DFT results

* Mn₃Se₄ in P1̄: DFT-r2SCAN average QTAIM charge of Mn 1.18 e, average QTAIM charge of Se -0.88 e
* Sr₃GaIrO₇ in Cm: DFT-r2SCAN average QTAIM charge of Sr 1.61 e, average QTAIM charge of Ga 1.96 e, average QTAIM charge of Ir 2.04 e, average QTAIM charge of O -1.26 e
* As10Te3 in R-3m: r2SCAN+rVV10 average QTAIM charge of As 0.03 e, average QTAIM charge of Te -0.10 e
* LaHfRh₂ in Cmcm: DFT-r2SCAN average QTAIM charge of La 1.25 e, average QTAIM charge of Hf 1.66 e, average QTAIM charge of Rh -1.45 e
* La₂TiP₂N₆ in R3̄m: DFT-r2SCAN average QTAIM charge of La 2.01 e, average QTAIM charge of Ti 2.23 e, average QTAIM charge of P 2.78 e, average QTAIM charge of N -1.97 e
* La₃IrSb in Pnma: r2SCAN+rVV10 average QTAIM charge of La 1.29 e, average QTAIM charge of Ir -2.14 e, average QTAIM charge of Sb -1.72 e
* Y₈Cu in P6̄2m: DFT-r2SCAN average QTAIM charge of Y 0.28 e, average QTAIM charge of Cu -2.25 e
* HfNb₄In in Cmmm: DFT-r2SCAN average QTAIM charge of Hf 0.85 e, average QTAIM charge of Nb -0.05 e, average QTAIM charge of In -0.66 e